Computed values

[transition-state theory on rev-vdW-DF2//r2SCAN+rVV10] a-Al₂O₃ (7.2 OH/nm²), reaction HfI4 → HfI3* + I*, surface cell area 1.11 nm², p = 10 Pa (remark: this method missed its lab check on sticking probabilities; includes a surface proton's move; one patch of a glass that a learned potential made; other bonds change too; the slab has a lower form): decadic logarithm of the rate coefficient in s⁻¹ for reaction out of the adsorbed state at 250 °C = 10.6
[r2SCAN ΔSCF on r2SCAN+rVV10 geometries] Ru(0001), with a quarter layer of O in hcp hollows (2×2), O atom (bonded to N) of intact adsorbed NO, coverage 0.99 per nm² (remark: not checked against measurements): EB(O 1s) + Φ(adsorbate-free surface) − EB(O 1s of O bonded to 2 H in gas-phase H₂O) = -2.49 eV, O 1s BE shift due to initial-state effects, relative to O with bonds to 2 H in H₂O vapor, with the adsorbate-free surface's WF added = 3.41 eV, screening contribution to the O 1s binding energy shift with respect to O bound to 2 H in gaseous H₂O, with the work function of the adsorbate-free surface added = -5.90 eV
[HSE06 on r2SCAN geometries] amorphous 2:3:1 indium-gallium-zinc oxide, O atom (bonded to 4 In; 2.88 Å from the defect) at an O vacancy holding one H (charge +1; as H on metal; the missing O was bonded to 2 In, 1 Ga and 1 Zn; nearest metals Ga at 1.8 Å, In at 2.1 Å, Zn at 2.5 Å, In at 2.5 Å and In at 3.6 Å) (remark: such values missed their lab check; a learned potential made the glass): C_Q(¹⁷O) = -2.46 MHz
[r2SCAN+rVV10] β-Si₃N₄(0001) with NH₂ and NH coverages of 6.0 and 6.0 nm⁻², etch step (*N)2SiF2 + HF(g) + iPrOH(g) → (*N)SiF3 + *NH + CH3(CH(CH3)(OH))(g) (HF breaking the Si-N back bond, with iPrOH as the proton's relay; once the site has reacted with 1 HF; the site also has a dative bond to *NH2), supercell cross-section 1.50 nm² (remark: a lower adsorbed state, with the proton already passed, may exist): ZPE(TS) − ZPE(adsorbed reactant) = 0.03 eV, ZPE correction to the coadsorption energy of both molecules before reaction = 0.09 eV
[r2SCAN+rVV10] a-SiO₂ (4.1 OH/nm²), reaction O-H* + Ru(tmm)(CO)3 → O-Ru(CO)3(tmm·H)* (Ru(tmm)(CO)3 = tricarbonyl(trimethylenemethane)ruthenium) at a full inhibitor layer of tris(dimethylamino)(methyl)silane (bound by SiMe(NMe2)3 + H* → SiC5H15N2* + C2H7N; 1.4 per nm²), less one molecule per cell,, simulation cell cross-section 1.45 nm² (remark: not checked against measurements; one patch of a glass that a learned potential made; the slab has a lower form): apparent barrier (transition state vs. separated reactants) = 0.30 eV, activation energy Ea referenced to the adsorbed state = 1.10 eV, inhibitor-induced shift in transition-state energy (inhibited minus uninhibited surface, each at its best site) = 0.14 eV, reaction energy with the products still adsorbed, referenced to the separated reactants = -1.24 eV
[HISS] nitrogen dangling bond with two Ga and one Al back-bond neighbors near the interface between Al₂O₃ and Al₀.₂₅Ga₀.₇₅N(0001), 1.1 Å into the Al0.25Ga0.75N from interface 2, the N face, (000-1), of Al0.25Ga0.75N against Al2O3, total charge +1, reaction: among the atoms of N-H + H on an anion, a step that breaks N-H and O-H and forms N-H and O-H (remark: one path at one site in one model; a more direct path may be much lower; more than one step, with one saddle converged; not checked against measurements): ETS − EIS = 0.92 eV, reverse barrier = 0.92 eV
[scalar-relativistic r2SCAN] Mo–W pair (neutral atoms, isolated), lowest of the calculated electronic states: ε_HOMO(R = 0.8 Å) = -3.20 eV, ε_HOMO(R = 0.9 Å) = -3.43 eV, ε_HOMO(R = 1 Å) = -3.51 eV, ε_HOMO(R = 1.1 Å) = -3.55 eV, ε_HOMO(R = 1.2 Å) = -3.59 eV, ε_HOMO(R = 1.3 Å) = -3.67 eV
[r2SCAN-D4//ωB97X-D3(BJ)] reactant adduct in the vapor-phase protolysis step HfCl₄ + H₂O₂ → Hf(OOH)Cl₃ + HCl, spin-zero state (remark: not checked against measurements): H − H(separated reactants) at 298 K = -62.3 kJ/mol
[transition-state theory on r2SCAN+rVV10] W (110), bare, tetrakis(dimethylamido)hafnium adsorbed on a full inhibitor layer of benzaldehyde (bound by benzaldehyde → C7H5O* + ½ H2; 2.0 per nm²), surface cell area 1.48 nm², p = 10 Pa (remark: not checked against measurements; with estimated vibrations): log10(θ) at adsorption-desorption equilibrium for the intact molecule, 250 °C, reactions ignored = -9.6
[detailed balance with unit sticking on rev-vdW-DF2] surface-bound SiBr₂ on silicon-terminated Mo₃Si(110) (remark: this method missed its lab check on binding energies; some starts fell apart, so it may be short-lived): common logarithm of the desorption rate coefficient k_des in s⁻¹ at 200 °C = -8.6, common logarithm of the desorption rate coefficient k_des in s⁻¹ at 300 °C = -4.1, common logarithm of the desorption rate coefficient k_des in s⁻¹ at 400 °C = -1.0
[PBEsol on r2SCAN+rVV10 geometries] rutile TiO2, (111) film at +0.5% biaxial strain, space group C2/c, the ideal rutile cell's axes a ≤ b (remark: not checked against measurements; its symmetry isn't settled): avg. Ti Born effective charge (BEC, aa component) = 6.22 e, ⟨Z*bb⟩ of Ti = 6.22 e, mean Born effective charge Z*cc of Ti = 7.66 e, avg. O Born effective charge (BEC, aa component) = -3.11 e, ⟨Z*bb⟩ of O = -3.11 e, mean Born effective charge Z*cc of O = -3.83 e
[r²SCAN] B substituting for Si at the Σ9 (221)[1-10] symmetric tilt grain boundary in fluorite CoSi2, one impurity atom per 1.27 nm² (remark: not checked against measurements): solute-induced change in the work of separation per solute atom in the Rice-Wang model, solute staying where cleavage leaves it (negative = embrittling) = 0.68 eV, ΔW_sep per unit area, no solute redistribution after cleavage = 0.09 J m-2, surface segregation energy from a substitutional site in bulk CoSi₂, solute left at its as-cleaved site (negative if bound) = -0.50 eV
[r²SCAN] HfO₂/Ge(001) system, interface 1, the upper (001) face of Ge against HfO2 (remark: one small model of the interface; the same calculation in HSE06 missed its lab check): VBM difference, Ge minus amorphous HfO₂ = 1.35 eV, ΔEC = EC(a-HfO₂) − EC(Ge) = 2.83 eV
[ωB97M-V//ωB97X-D3(BJ)] gaseous BH(NEtMe), name: (ethylmethylamido)hydridoboron: cation relaxation energy (E_relaxed − E_neutral geometry) = -1.27 eV
[rev-vdW-DF2] the reaction C2H4* → 2 CH2* on Si-terminated C54-TiSi2(111) (remark: this method missed its lab check): activation energy from the adsorbed reactant = 1.25 eV, ETS − E(gas-phase reactant) = 0.40 eV
[B2GP-PLYP-D3(BJ)//ωB97X-D3(BJ)] the gas-phase dissociative ionization e⁻ + RuFCl3 → RuCl3⁺ + F + 2 e⁻ (remark: not checked against measurements; a ground state's spin is unsure): reaction threshold energy from thermochemistry at 0 K = 12.59 eV
[harmonic transition-state theory on r2SCAN+rVV10//rev-vdW-DF2] the reaction Zn(hfac)* → Zn* + hfac* on Ir(111), hfac: hexafluoroacetylacetonate (remark: the same calculation in rev-vdW-DF2 missed its lab check on barriers): log10 k_fwd (s⁻¹) at 200 °C = 6.2, log10 k_fwd (s⁻¹) at 300 °C = 7.2, log10 k_fwd (s⁻¹) at 400 °C = 8.0, log10 of the reverse rate constant in s⁻¹ at 300 °C, per site at unit coverages = 10.7
[HSE06 on r2SCAN geometries] amorphous Ga₂O₃, Ga atom (bonded to 4 O; 3.29 Å from the defect) at interstitial H (charge -1; as a hydroxyl; nearest metals Ga at 2.6 Å, Ga at 2.6 Å, Ga at 2.8 Å, Ga at 2.9 Å and Ga at 3.1 Å) (remark: such values missed their lab check; a learned potential made the glass; metals trap two of the electrons, and in HSE06 such forms are almost never as stable as charge +1; includes a lasting rearrangement of the glass): C_Q(⁷¹Ga) = 17.9 MHz
[r²SCAN] amorphous 1:1:2 indium-gallium-zinc oxide, O atom (bonded to 3 In and 1 Zn; 2.23 Å from the defect) at an O vacancy holding two H (charge 0; as two H on metals; the missing O was bonded to 3 In and 1 Zn; nearest metals In at 2.1 Å, Zn at 2.3 Å, In at 2.5 Å, In at 2.6 Å and Zn at 3.4 Å) (remark: such values missed their lab check; a learned potential made the glass; includes a lasting rearrangement of the glass): C_Q(¹⁷O) = 2.41 MHz, electric field gradient asymmetry parameter = 0.82
[HSE06 ΔSCF on r2SCAN geometries] amorphous InGaO_x (In/Ga = 1/2), Ga atom (neighbours O at 1.89, 1.91, 2.04, 2.05 and 2.09 Å; nearest metal Ga at 3.02 Å; 3.66 Å from the defect) at interstitial H (charge +1; as a hydroxyl; nearest metals Ga at 2.4 Å, In at 2.5 Å, Ga at 2.6 Å, In at 2.7 Å and Ga at 2.8 Å) (remark: not checked against measurements; a learned potential made the glass; without the cell's charged background, about 0.2 eV higher per unit of positive charge): Ga 2p core-level shift (CLS) from the mean Ga binding energy in the pristine film = 0.10 eV
[DD-PBE0 on r2SCAN+rVV10 geometries] a (001) superlattice of perovskite SrTiO3 and BaZrO3, 2 and 2 cation planes in turn, stress-free, space group Pc (remark: not checked against measurements): calculated bandgap energy = 4.59 eV
[HSE] wurtzite AlN in P63mc, interstitial Co (remark: a lower state may be missing; less sure for a partly filled d or f shell; the host's gap may be too narrow; this method missed its lab check): (1+/2+) CTL above the VBM = 1.41 eV, (1+/2+) CTL below the CBM = 4.19 eV, (0/1+) CTL above the VBM = 4.37 eV, (0/1+) CTL below the CBM = 1.23 eV, (1-/0) CTL above the VBM = 4.91 eV, (1-/0) CTL below the CBM = 0.69 eV
[r2SCAN+rVV10] wurtzite Al0.67Sc0.33N with Mg on 18.8% of the cation sites and compensating vacancies on 6.25% of the N sites, stress-free, one quasi-random Al23Sc16Mg9N45 cell (remark: this method missed its lab check): thickness-extensional coupling factor squared, k_t² = 36.0 %
[B2GP-PLYP-D3(BJ)//ωB97X-D3(BJ)] I atom elimination from SiFCl₂I upon gas-phase electron capture to leave the SiFCl₂⁻ anion (remark: not checked against measurements): reaction threshold energy from thermochemistry at 0 K = 0.45 eV